Calculated properties

Compound, Symmetry, Functional, Remark, E_form [eV per atom], expt.
PtCoGe, F-43m, LDA, doubtful: it includes the strain energy of another functional's geometry, -0.20, -
NbO2, I41/a, PBE, doubtful: it includes the strain energy of another functional's geometry, -2.51, "NbO2 (deformed rutile, I41/a): formation enthalpy = -190.4 kcal/mol, or -2.752 eV/atom (298.15 K, third-law analysis of data at 1673-1823 K, H2 reduction equilibrium)"
KMn2O3, R-3m, PBE+U, -, -1.84, -
Al7P2As5, R3m, r2SCAN, -, -0.66, -
Hf3ZrSe5Te3, "Pm, #6", PBE+D3(BJ), -, -1.14, -
La3AlO6, "P3m1, #156", PBEsol, -, -3.11, -
CrWHfN3, "P3m1, #156", r2SCAN, not the ground state; doubtful: it includes the strain energy of another functional's geometry, -0.85, -
Lu2ScTiO6, "I4/m, #87", r2SCAN, doubtful: it includes the strain energy of another functional's geometry, -3.40, -